We ran r2SCAN meta-GGA on an In atom (with a share of the trapped electrons; neighbours O at 2.12 and 2.19 Å; nearest metal In at 3.39 Å; 3.6 Å from the defect) at interstitial H (charge -1; as a hydroxyl; nearest metals Zn at 2.5 Å, In at 2.7 Å, In at 2.7 Å, Ga at 2.9 Å and Ga at 3.6 Å) in amorphous InGaZnO4 of low density (4.75 g/cm³) (remark: not checked against measurements; a learned potential made the glass; it may ionize in a larger cell; metals trap two of the electrons, and in HSE06 such forms are almost never as stable as charge +1; without the cell's charged background, about 0.2 eV higher per unit of positive charge; with the core hole its sign may differ) and found that its initial-state In 1s binding energy relative to the average for indium in the defect-free film is -0.37 eV and its In 1s BE shift (initial state only, same atom, defective minus pristine) is -0.25 eV.